- PtCu2Al (space group P4/mmm), neutral Cu-on-Pt antisite, 32-atom cell, from the pure elements: PET-OMAD-S (machine-learned potential) E_f 1.33 eV
- NiAl2 (space group I4/mmm), Zn substituting for Al (10-fold site), 1 in 20: DFT-LDA (remark: doubtful: it includes the strain energy of another functional's geometry) energy of substitution 0.88 eV
- N4Nb2TaTi (space group #99), neutral Nb-on-Ti antisite defect (Nb(Ti)), relative to the pure elements, supercell of 32 atoms: r2SCAN meta-GGA E_f 1.33 eV
- MgPd2Sc3(110) (space group #123), t_film = 9.5 Å: MACE-MPA-0 (machine-learned potential) surface energy 1.02 J/m2
- Al12MoTiW2 (space group #25), neutral W vacancy (V(W)) (site 2 of 2), relative to the pure elements, supercell of 32 atoms: PET-OMat-S (machine-learned potential) E_f 0.84 eV
- AgCa3In2(110) (space group #123), t_film = 7.8 Å: DFT (PBEsol) (remark: doubtful) density of states within about 0.2 eV of the Fermi energy 0.636 states/eV per atom
- AgCu5Zn4(101) (space group #123), t_film = 8.6 Å: HSE06 hybrid DFT (remark: doubtful: the k-mesh, or the interpolation on it, may be too coarse) density of states within about 0.2 eV of the Fermi energy 0.219 states/eV per atom
- As2Ba2Mn3O2(100) (space group #139), t_film = 3.9 Å: HSE06 hybrid DFT (remark: not the ground state) magnetic moment per atom 1.54 Bohr magnetons per atom
- CoNiCu2 (space group R3m), (11-20) surface, 6.2 Å film: PET-OMat-S (machine-learned potential) surface energy 2.06 J/m2
- CaI6Th (space group #12): MACE-MPA-0+D3(BJ) (machine-learned potential) lowest zone-center optical phonon frequency (negative if imaginary) 26.95 1/cm
- 312 MAX phase C2Hf3Sn, neutral Sn vacancy (V(Sn)), relative to the pure elements, supercell of 36 atoms: r2SCAN+SOC (remark: doubtful: it includes the strain energy of another functional's geometry) E_f 2.54 eV
- Al3Pt2 (space group #164), neutral Pt-on-Al antisite defect (Pt(Al)) (11-fold site), 45-atom host supercell: HSE06 hybrid DFT density of states within about 0.4 eV of the Fermi energy 0.180 states/eV per atom
- Ta10Nb (space group C2/m): HSE12s density of states within about 0.4 eV of the Fermi energy 1.135 states/eV per atom
- ScTa2Ru (space group Immm), (100) surface, 9.5 Å film: HSE06 hybrid DFT electron work function 3.33 eV
- NbV4W5 (space group #123): vdW-DF2 density of states within about 0.2 eV of the Fermi energy 0.770 states/eV per atom
- N4Sc2Zr3(10-10) (space group #164), t_film = 8.3 Å: DFT (PBEsol) surface energy 2.72 J/m2
- CoPd3(11-20) (space group #166), t_film = 6.7 Å: GAM theoretical VBM–CBM gap 0.00 eV
- As2BeCs4 (space group #166): DFT-LDA bulk elastic modulus 17 GPa
- Pd4Pt2TiZr (space group #123): r2SCAN+SOC mixing energy relative to ZrPtPd2 and TiPtPd2 in the P4/mmm structure 5.830 meV per atom
- CuGeNO(010) (space group #26), t_film = 13.5 Å: r2SCAN+D3(BJ) electron affinity (EA) 4.74 eV
- CeS6Y3(010) (space group #11), t_film = 5.9 Å: DFT (PBEsol) largest atomic spin magnetic moment 0.855 Bohr magnetons
- tantalum pentoxide (space group #65), Pd-for-Ta substitution (Pd(Ta)), 25% Pd substitution: DFT-LDA (remark: doubtful: the moment doesn't fit the electron count, so bands are partly filled on this k-mesh) net spin magnetic moment per cell 0.680 Bohr magnetons, largest atomic spin magnetic moment 0.137 Bohr magnetons
- CaLa4Te5 (space group #87): HSE12 density of states within about 0.4 eV of the Fermi energy 0.429 states/eV per atom
- hafnium trisulfide (space group #11), Ag-for-S substitution (Ag(S)) (site 2 of 3), 1/24 substitution: HSE06 hybrid DFT theoretical width of the largest electronic gap close to EF 1.405 eV, theoretical gap between the highest occupied and lowest unoccupied levels 0.000 eV; vs lab value: undoped HfS3 (ZrSe3 type, P21/m): optical gap 2.8 eV (optical absorption)
- AuPd4Sc5 (space group #123), neutral Sc vacancy (V(Sc)) (site 2 of 3), relative to the pure elements, supercell of 40 atoms: DFT (PBEsol) (remark: doubtful) E_f 2.53 eV
- Ag5MgPd6(010) (space group #65), t_film = 6.0 Å: EAM (force field) surface energy 1.31 J/m2
- C2InSZr4(11-20) (space group #187), t_film = 8.4 Å: DFT (PBEsol) density of states within about 0.2 eV of the Fermi energy 0.594 states/eV per atom
- CoFe5(11-20) (space group #164), t_film = 7.9 Å: DFT (PBEsol) electron work function 4.96 eV
- OSc3Sn (space group #221), neutral Sc vacancy (V(Sc)), 35-atom host supercell: DFT-LDA density of states within about 0.4 eV of the Fermi energy 0.917 states/eV per atom
- Bi2Rh2Y(010) (space group #59), t_film = 4.7 Å: rev-vdW-DF2 (remark: doubtful: it includes the strain energy of another functional's geometry) surface energy 0.85 J/m2
- Fe3Pd5 (space group P4/mmm), (110) surface, 9.6 Å film: r2SCAN meta-GGA density of states within about 0.2 eV of the Fermi energy 0.623 states/eV per atom, spin polarization near EF -65.38 %, largest atomic spin magnetic moment 3.400 Bohr magnetons
- Al2LaPdPt(100) (space group #129), t_film = 4.4 Å: optB88-vdW (remark: doubtful) density of states within about 0.2 eV of the Fermi energy 0.521 states/eV per atom